Simulation summary

cubic In$_{7}$GaP$_{8}$ [F-43m, cubic] by r2SCAN+rVV10 -> shear modulus 36 GPa, Young's modulus 92 GPa
monoclinic Ge$_{3}$SiO$_{8}$ [P2$_{1}$/c, monoclinic] by r2SCAN -> cohesive energy 5.28 eV/atom
monoclinic CsTlTi$_{4}$V$_{6}$O$_{24}$ [P2$_{1}$, monoclinic] by r2SCAN+U -> volume 15.5 Å³ per atom
tetragonal lanthanum diiodide [I4/mmm, tetragonal] by Meep, on r2SCAN -> wire-grid extinction ratio at 193 nm 25.8 dB, wire-grid transmittance at 193 nm 29 %
tetragonal Ca$_{3}$LaBiTe$_{3}$ [P4/mmm, tetragonal] by r2SCAN with the gap of HSE06, with independent particles -> film's extinction coefficient k at 248 nm 1.78, film's refractive index n at 248 nm 2.51
CaLaSiI3 [P-3m1] by r2SCAN -> width of the clear window above the lowest plasmon 0.00 eV, width of the hyperbolic range of photon energy 0.73 eV, chroma C* 5, lightness L* 45, redness a* 2, yellowness b* -4
TiW3 [R-3m], (10-11) surface by r2SCAN -> surface energy 3.34 J/m²
monoclinic Rb$_{2}$WOF$_{6}$ [Cm, monoclinic] by BSE on r2SCAN -> linear dichroism of the O K edge 7.60 Mb, depth of the O K edge's first peak under the conduction band by the Bethe-Salpeter equation 5.7 eV